DFT results

Compound; Space group; Method; Magneto-crystalline anisotropy energy density K_MCA [MJ/m³]; Magnetic anisotropy energy (MAE) [meV per magnetic atom]
K2CrH5; P4/mmm; r2SCAN + SOC; -0.039; -0.031